Simulation summary

Within DFT-r2SCAN, Au substituting for Si at the Σ5 (210)[001] symmetric tilt grain boundary in diamond-cubic Si (charge 0, one solute atom per 0.99 nm²) (remark: not checked against measurements) is found to have a segregation energy from a substitutional site in bulk Si (negative if bound) (most stable site) of -0.69 eV.